r2SCAN + transition-state theory with r2SCAN vibrations gives Al-W divacancy in Al5W (P6322) (remark: this method missed its lab check on diffusion in compounds; a lower path may exist; uses lower magnetic states in which it wasn't relaxed) a log10 of the basal-plane defect diffusion coefficient in cm²/s at 300 °C of -34.4.
LDA predicts that indium-doped GaN, hexagonal BN-like polymorph with planarity enforced, 33.3% cation-site doping (wz (0001) in-plane lattice, ε∥ = -2%, 1 SQS, Ga32In16N48) (remark: not checked against measurements) has an a-axis lattice constant of 3.203 angstrom and a cell parameter c of 5.749 angstrom.
r2SCAN predicts that an H atom (of a hydroxyl; nearest O at 0.970 and 2.48 Å; its O has Zn at 1.97 Å (which has 4 O), Zn at 2.17 Å (4 O), In at 2.20 Å (5 O)) at interstitial H (charge +1; as a hydroxyl; nearest metals Zn at 2.4 Å, In at 2.6 Å, Zn at 2.6 Å, Zn at 2.8 Å and In at 2.9 Å) in low-density amorphous structure of InGaZnO4 at 5.24 grams per cubic centimetre (remark: such values missed their lab check, which had only other elements; a learned potential made the glass) has a ²H C_Q of 0.289 MHz and an asymmetry ηQ of the quadrupole coupling tensor of 0.04.
PBEsol on r2SCAN+rVV10 geometries gives perovskite SrTiO3 with 4 Ca for Sr in 8 formula units (one quasi-random cell, (111) film at 0% biaxial strain, space group P1, pseudocubic axes a ≤ b ≤ c) (remark: this method missed its lab check) an ion-clamped dielectric constant in the a direction of 6.12, an optical dielectric constant along the b axis of 6.09 and a c-axis electronic dielectric constant of 5.61.